Crystal; Symmetry; Theory; Magnetic moment [μB per atom]
Hf3 N1 Ti1; Pm3̄m, No. 221; r²SCAN; 0.0
YFeSi3; I4mm; r²SCAN; 0.0